Calculated properties

AgBiSeTe (R3m, #160) (-2.4% biaxial strain parallel to (11-20)) was studied in revPBE+D3(BJ), where its hole mass (harmonic mean over directions) equals 0.247 m_e, its energy relative to the unstrained cell equals 1.490 meV/atom and its mean in-plane stress, positive in tension equals -0.302 GPa.
Within LDA, ordered Sc0.5Ga0.5N (P-4m2, #115) (ε = +4.5% along [100], all other strain components zero) is found to have a hole mass (harmonic mean over directions) of 1.287 m_e, an energy relative to the unstrained cell of 21.02 meV/atom and a uniaxial stress, positive in tension of 11.42 GPa.